DFT results

CdZnSi2P4 [I-4, #82]; r2SCANh; calculated electronic band gap 2.18 eV
CuMnS2 [I-42d, #122], (102) slab; DFT-r2SCAN; E_surf 0.59 J/m²
LiMgGa [Pnma]; DFT-r2SCAN; width of the spectral range with hyperbolic behavior 0.00 eV; chroma in the L*a*b* color space 1; CIE L* 89; CIE a* 0.00; CIELAB yellow-blue coordinate b* 1; minimum principal-axis plasma energy ħω_p,min 2.69 eV
LiSbP2O7 [C2, #5]; HSE06, on the structure from r2SCAN, of the electrons alone, at long wavelengths; Δn (HSE06) 0.045; HSE06 refractive index 1.806
Sm5Ir2O12 [I41/a, #88]; DFT-r2SCAN; volume 13.1 A^3/atom
Cs2Ni2(SeO4)3 [P213]; r2SCAN+U; mass density 4.77 g/cm³; energy above the lowest-energy combination of other phases 12 meV atom⁻¹
RhIrSb2Se2 [P21, #4]; DFT-r2SCAN; total magnetic moment per atom 0.00 μB/atom
Be2GeSiN4 [P-4m2, #115]; DFT-HSE06; formation enthalpy -0.98 eV/atom
WGe2 [I4/mmm, #139]; DFT-r2SCAN; ωp,mid/ωp,max (principal values) 0.78; fraction of incident solar radiation absorbed by a flat surface 48 %; visible light transmittance of a film 200 nm thick 0.00 %; localised surface plasmon Q factor (−ε1/ε2) for 555 nm light 0.00; optical reflectance for 555 nm light 56 %; variation of reflectance R with polarisation at 555 nm 10 points
NaInO2 [R-3m, #166]; DFT-r2SCAN; mass density 5.70 g/cm³; energy above the lowest-energy combination of other phases -171 meV atom⁻¹; cohesive energy (E_coh) 4.17 eV/atom
LiZn2GaO4 [I-42m, #121], (102) slab; DFT-r2SCAN; E_surf 1.35 J/m²
BaAg2SiO4 [I222, #23]; r2SCANh; total magnetic moment per atom 0.00 μB/atom